Simulation summary

| Crystal | Space group | Functional | Computed band gap [eV] | observed |
|---|---|---|---|---|
| La2Sn2O7 | Fd-3m | DFT-HSE06 | 4.40 | optical gap 3.93 eV (cubic, hydrothermal powder, 13 nm crystallites, from absorption edge, UV-vis diffuse reflectance) |
| HgZn3Te4 | Pmn21 | an optimally tuned hybrid with spin-orbit coupling | 1.60 | - |
| CdGe₂I₆ | P-31m | DFT-HSE06 | 2.65 | - |
| VMgCuO₄ | Cmcm | DFT-HSE06 | 2.64 | - |
| Ti₄Cs₂O₉ | C2/m | r2SCAN+rVV10 | 3.52 | - |
| Sr₂Si₅N₈ | Pmn2₁ | an optimally tuned hybrid with spin-orbit coupling | 5.16 | optical gap 4.4 eV (approximate, reflection spectrum) |
| Ta₂Sr₂O₇ | C2/m | DFT-HSE06 | 6.13 | Ta2Sr2O7 (Cmcm): band gap 4.5 eV |
| Cu₃LaS₃ | R-3 | DFT-HSE06 | 2.01 | - |
| BiYTe | Pnma | DFT-HSE06 | 0.54 | - |
| AgCuMgSiTe4 | I-4 | HSE06+D3 | 1.64 | - |
| Ag2MgSiSe4 | I-42m | DFT-HSE06 | 1.79 | - |
| NaLaTa2O7 | I-4m2 | DFT-r2SCAN | 2.83 | - |
| Nb₂Te | P4/nmm | rev-vdW-DF2 | 0.00 | - |
| CaC4O4 | I41/amd | DFT-HSE06 | 5.43 | - |
| Zn₃Se₂S | Cc | DFT-HSE06 | 2.74 | - |
| V₄BaO₉ | P4/n | r2SCANh | 3.18 | - |